Simulation summary

LAK on r²SCAN geometries gives an O atom (bonded to 2 In and 1 Ga at 1.84 to 2.12 Å) in a-InGaZnO₄ at a low density of 5.24 g/cm³ (undefected host, quenched structure no. 1) (remark: such values missed their lab check; a learned potential made the glass) a ¹⁷O quadrupolar coupling constant C_Q of 4.07 MHz.